Computed values

Task: estimate the r2SCAN+rVV10 result for the reaction O-H* + Ru(EtCp)2 → O-Ru(EtCp)* + EtCpH (Ru(EtCp)2 = bis(ethylcyclopentadienyl)ruthenium) at a full inhibitor layer of pivalic acid (bound by tBuCOOH + OH* → C5H9O2* + H2O; 2.8 per nm²) on amorphous SiO2 surface with an OH density of 4.1 nm⁻² (1.45 nm² cell) (remark: one patch of a glass that a learned potential made; the slab has a lower form).
Answer: H–C distance of the forming or breaking bond in the activated complex 1.32 Å, Ru–O distance of the forming or breaking bond in the activated complex 2.31 Å, O–H distance of the forming or breaking bond in the activated complex 1.31 Å, minimum reacting Ru-C separation at the transition state among 5 2.15 Å and longest reacting Ru–C bond distance in the transition-state structure, of 5 2.89 Å